Task: estimate the HSE result for an O atom (bonded to 2 Si at 1.62 to 1.64 Å with an angle of 154°; 6.2 Å into the amorphous SiO2 from the interface) in a stack of β-Ga2O3(-201) capped with amorphous SiO2 (remark: one small model of the interface).
Answer: ground-state intrinsic atomic orbital charge q_IAO of O -0.91 e

Q: What does HSE give for an O atom (bonded to 2 Si at 1.62 to 1.64 Å with an angle of 145°; 3.4 Å from the defect's centre; 1.4 Å into the amorphous SiO2 from the interface) at a Si dangling bond (backed by three Si, a model of the Pb1 centre) (charge 0; spin moment 1 μB; 1.1 Å into the Si from the interface) in a stack of structural model 2 of SiO2 on (001)-oriented Si (remark: one small model of the interface)?
A: The ground-state intrinsic atomic orbital charge q_IAO of O is -0.90 e.

Q: What does HSE give for an O atom (bonded to 2 Si at 1.65 to 1.66 Å with an angle of 142°; 1.7 Å from the defect's centre; 0.1 Å into the amorphous SiO2 from the Si/SiO2 interface at the channel's upper face) at a Si dangling bond (backed by two Si and one O) (charge 0; spin moment 1 μB; 0.4 Å into the Si from the Si/SiO2 interface at the channel's upper face) in a stack of HfO2/nitrided SiO2/Si(001) (remark: one small model of the interface)?
A: The ground-state intrinsic atomic orbital charge q_IAO of O is -0.87 e.

Q: What does HSE give for an O atom (bonded to 2 Si at 1.58 to 1.71 Å with an angle of 131°; 2.6 Å from the defect's centre; 0.9 Å into the amorphous SiO2 from the interface at the Si face (0001) of 4H-SiC) at an O vacancy (charge +2; 0.9 Å into the amorphous SiO2 from the interface at the Si face (0001) of 4H-SiC) in a stack of nitrided SiO2 on the polar faces of 4H-SiC (remark: one small model of the interface)?
A: The ground-state intrinsic atomic orbital charge q_IAO of O is -0.85 e.

Task: estimate the HSE result for an O atom (bonded to 2 Hf at 1.91 to 1.92 Å with an angle of 146°; 2.7 Å into the amorphous HfO2 from the interface) in a stack of a-HfO2/a-SiO2 stack (model 2) (remark: one small model of the interface).
Answer: ground-state intrinsic atomic orbital charge q_IAO of O -0.70 e

Task: estimate the HSE result for an O atom (bonded to 2 Si at 1.59 to 1.63 Å with an angle of 132°; 4.6 Å into the amorphous SiO2 from the interface) in a stack of amorphous SiO2 on amorphous InGaZnO4 (model 2) (remark: one small model of the interface).
Answer: ground-state intrinsic atomic orbital charge q_IAO of O -0.93 e

Task: estimate the HSE result for an O atom (bonded to 2 Si at 1.65 to 1.66 Å with an angle of 148°; 1.7 Å from the defect's centre; 0.1 Å into the Si0.75Ge0.25 from the Si0.75Ge0.25/SiO2 interface at the channel's upper face) at a Si dangling bond (backed by one Ge, one O and one Si) (charge 0; spin moment 1 μB; 0.6 Å into the Si0.75Ge0.25 from the Si0.75Ge0.25/SiO2 interface at the channel's upper face) in a stack of HfO2/SiO2 on Si0.75Ge0.25(001) strained to Si (remark: one small model of the interface; the alloy is an ordered stand-in).
Answer: ground-state intrinsic atomic orbital charge q_IAO of O -0.89 e

Task: estimate the HSE06 on HSE06+D3(BJ) geometries result for an O atom (bonded to 2 Hf at 1.94 to 1.98 Å with an angle of 109°; 3.0 Å from the defect's centre; 1.2 Å into the amorphous HfO2 from the interface) at an O dangling bond (backed by one Hf) with F in place of the O (charge 0; 1.3 Å into the amorphous HfO2 from the interface) in a stack of amorphous HfO2 on monolayer WSe2 (remark: one small model of the interface).
Answer: ground-state intrinsic atomic orbital charge q_IAO of O -0.74 e

Q: What does HSE give for an O atom (bonded to 2 Ge at 1.81 to 1.84 Å and 1 Al at 2.07 Å; at the interface) in a stack of Al2O3 on (001)-oriented Ge (remark: one small model of the interface)?
A: The ground-state intrinsic atomic orbital charge q_IAO of O is -0.78 e.

Task: estimate the HSE result for an O atom (bonded to 3 Al at 1.79 to 1.95 Å; 4.5 Å into the amorphous Al2O3 from the SiO2/Al2O3 interface nearest the channel's lower face) in a stack of Al2O3/SiO2 on a (001)-oriented silicon substrate (remark: one small model of the interface).
Answer: ground-state intrinsic atomic orbital charge q_IAO of O -0.89 e

Task: estimate the HSE result for an O atom (bonded to 1 Si at 1.60 Å and 2 Zr at 2.09 to 2.25 Å; 0.2 Å into the amorphous ZrO2 from the SiO2/ZrO2 interface nearest the channel's lower face) in a stack of ZrO2/SiO2 on a (001)-oriented silicon substrate (remark: one small model of the interface).
Answer: ground-state intrinsic atomic orbital charge q_IAO of O -0.88 e

Q: What does HSE give for an O atom (bonded to 2 Ga at 1.84 to 1.88 Å and 1 In at 2.07 Å; 4.5 Å from the defect's centre; 4.3 Å into the amorphous InGaZnO4 from the interface) at an O vacancy (charge +2; 6.5 Å into the amorphous InGaZnO4 from the interface) in a stack of amorphous HfO2 on amorphous InGaZnO4 (remark: one small model of the interface)?
A: The ground-state intrinsic atomic orbital charge q_IAO of O is -0.83 e.

Q: What does HSE give for an O atom (bonded to 2 Si at 1.67 to 1.68 Å with an angle of 114°; 2.5 Å from the defect's centre; 2.0 Å into the amorphous Si3N4 from the interface) at a Si dangling bond (backed by three N) (charge -1; 2.5 Å into the amorphous Si3N4 from the interface) in a stack of model 2 of the SiO2/Si3N4 interface (remark: one small model of the interface)?
A: The ground-state intrinsic atomic orbital charge q_IAO of O is -0.91 e.

Q: What does HSE give for an O atom (bonded to 2 Si at 1.62 Å with an angle of 131°; 6.7 Å into the amorphous SiO2 from the interface) in a stack of monoclinic ZrO2(001) on amorphous SiO2 (remark: one small model of the interface)?
A: The ground-state intrinsic atomic orbital charge q_IAO of O is -0.93 e.

Task: estimate the HSE result for an O atom (bonded to 4 Hf at 2.11 to 2.53 Å; 4.5 Å from the defect's centre; 3.4 Å into the amorphous HfO2 from the interface) at an O vacancy (charge +2; 4.1 Å into the amorphous HfO2 from the interface) in a stack of a-HfO2 on a-Al2O3 (remark: one small model of the interface).
Answer: ground-state intrinsic atomic orbital charge q_IAO of O -0.80 e

Q: What does HSE give for an O atom (bonded to 3 Ga at 1.83 to 1.95 Å; 2.9 Å from the defect's centre; 3.5 Å into the β-Ga2O3 from the interface) at an O vacancy with added H (charge +1; 1.0 Å into the β-Ga2O3 from the interface) in a stack of β-Ga2O3(-201) capped with amorphous Al2O3 (remark: one small model of the interface; the glass has partly ordered)?
A: The ground-state intrinsic atomic orbital charge q_IAO of O is -0.76 e.

Task: estimate the HSE result for an O atom (bonded to 4 Hf at 2.01 to 2.80 Å; 2.6 Å into the amorphous HfO2 from the interface) in a stack of a-HfO2 on a-InGaZn4O7 (remark: one small model of the interface).
Answer: ground-state intrinsic atomic orbital charge q_IAO of O -0.80 e

Q: What does HSE give for an O atom (bonded to 1 Al at 1.74 Å and 2 Ga at 1.94 to 1.96 Å; at the interface) in a stack of Al2O3 on GaAs(001) with Ga termination (remark: one small model of the interface)?
A: The ground-state intrinsic atomic orbital charge q_IAO of O is -0.81 e.

Q: What does HSE give for an O atom (bonded to 2 Zr at 1.97 to 2.13 Å and 1 Hf at 2.11 Å; 5.7 Å into the amorphous Hf0.5Zr0.5O2 from the interface) in a stack of a-Hf0.5Zr0.5O2 on a-SiO2 (remark: one small model of the interface)?
A: The ground-state intrinsic atomic orbital charge q_IAO of O is -0.75 e.

Q: What does HSE06 on HSE06+D3(BJ) geometries give for an O atom (bonded to 1 H at 0.96 Å and 2 Hf at 2.12 to 2.18 Å; 1.2 Å into the amorphous HfO2 from the interface) in a stack of 1L WS2 covered by amorphous HfO2 (remark: one small model of the interface)?
A: The ground-state intrinsic atomic orbital charge q_IAO of O is -0.78 e.

Q: What does HSE give for an O atom (bonded to 1 Al at 1.88 Å, 1 Ga at 1.90 Å and 2 Zn at 2.01 to 2.06 Å; 0.2 Å into the amorphous Al2O3 from the interface) in a stack of a-Al2O3 on a-InGaZn4O7 (remark: one small model of the interface)?
A: The ground-state intrinsic atomic orbital charge q_IAO of O is -1.01 e.

Task: estimate the HSE result for an O atom (bonded to 1 Si at 1.62 Å and 3 La at 2.52 to 2.87 Å; 0.3 Å into the amorphous La2O3 from the interface) in a stack of a-La2O3 on a-SiO2 (remark: one small model of the interface).
Answer: ground-state intrinsic atomic orbital charge q_IAO of O -0.88 e

Q: What does HSE give for an O atom (bonded to 3 Hf at 2.03 to 2.29 Å; 2.2 Å into the amorphous HfO2 from the interface) in a stack of HfO2 on InP(001) with In termination (remark: one small model of the interface)?
A: The ground-state intrinsic atomic orbital charge q_IAO of O is -0.81 e.

Task: estimate the HSE result for an O atom (bonded to 3 Al at 1.76 to 1.94 Å; 5.8 Å into the amorphous Al2O3 from the interface) in a stack of Al2O3 on InP(001) with In termination (remark: one small model of the interface).
Answer: ground-state intrinsic atomic orbital charge q_IAO of O -0.89 e